Calculated properties

[unimolecular rate theory on CCSD(T)//PBE0-D3(BJ)] gaseous Al(acac)Cl2, 10 Pa in 100 Pa of N2, acac: acetylacetonate (remark: the same calculation in ωB97M-V missed its lab check on main-group rates; faster routes may be missing): log10 of an upper bound on the total one-step unimolecular decomposition rate in s⁻¹ (100 °C) = -29.0, log10 of an upper bound on the total one-step unimolecular decomposition rate in s⁻¹ (200 °C) = -18.4
[unimolecular rate theory on PBE0-D3(BJ)] gaseous BH2N(C(CH3)(NCH3))(CH3), 10 Pa in N2 diluent (100 Pa) (remark: the same calculation in ωB97M-V missed its lab check on main-group rates; faster routes may be missing): log10 of an upper bound on the total one-step unimolecular decomposition rate in s⁻¹ (100 °C) = -22.5, log10 of an upper bound on the total one-step unimolecular decomposition rate in s⁻¹ (200 °C) = -13.8, log10 of an upper bound on the total one-step unimolecular decomposition rate in s⁻¹ (300 °C) = -8.2, log10 of an upper bound on the total one-step unimolecular decomposition rate in s⁻¹ (400 °C) = -4.2
[unimolecular rate theory on r2SCAN-D4//PBE0-D3(BJ)] gaseous Nb((CH3)3CN)(N(CH3)2)3, 10 Pa in N2 diluent (100 Pa) (remark: the same calculation in ωB97M-V missed its lab check on main-group rates): log10 of an upper bound on the total one-step unimolecular decomposition rate in s⁻¹ (300 °C) = -1.8, log10 of an upper bound on the total one-step unimolecular decomposition rate in s⁻¹ (400 °C) = 1.4
[unimolecular rate theory on ωB97M(2)//PBE0-D3(BJ)] gaseous RhCl(PF3)2, 10 Pa in 100 Pa of N2 (remark: the same calculation in ωB97M-V missed its lab check on main-group rates; faster routes may be missing): log10 of an upper bound on the total one-step unimolecular decomposition rate in s⁻¹ (100 °C) = -12.8, log10 of an upper bound on the total one-step unimolecular decomposition rate in s⁻¹ (200 °C) = -5.8, log10 of an upper bound on the total one-step unimolecular decomposition rate in s⁻¹ (300 °C) = -1.3, log10 of an upper bound on the total one-step unimolecular decomposition rate in s⁻¹ (400 °C) = 1.9